V2MnGa2 (space group C2/m)
functional: r2SCAN meta-GGA
largest spin moment within a sphere: 2.98 μB

6H-Al3Pu
functional: r2SCAN meta-GGA
largest spin moment within a sphere: 4.94 μB
best other order less best altermagnet: -103 meV per magnetic atom

orthorhombic MnTi8Ge2 (space group Immm)
functional: r2SCAN meta-GGA
largest spin moment within a sphere: 0.87 μB

trigonal TiCrAsO6 (space group P-31c)
functional: r2SCAN+U
largest spin moment within a sphere: 2.49 μB
best other order less best altermagnet: -2.1 meV per magnetic atom